1. α-cristobalite SiO2(101) with 4.9 single silanols per nm², reaction O-AlH2(NMe3)* + NH3 → O-AlH(NH2)(NMe3)* + H2 (co-reactant's ligand exchange; following O-H* + AlH3(NMe3) → O-AlH2(NMe3)* + H2; the grafted Al is bonded to one O of the surface), 1.63 nm² cell: transition-state theory on RPBE//r²SCAN+rVV10 (remark: r2SCAN+rVV10 missed its lab check on barriers; a barrierless path may exist) log10(r/s⁻¹) per free site from the gas at 1 Torr and 100 °C -4.0, log10(r/s⁻¹) per free site from the gas at 1 Torr and 200 °C -2.9, log10(r/s⁻¹) per free site from the gas at 1 Torr and 300 °C -2.2, log10(r/s⁻¹) per free site from the gas at 1 Torr and 400 °C -1.7, log_10 k(100 °C) for barrier crossing by the adsorbed reactant (k in s⁻¹) 4.8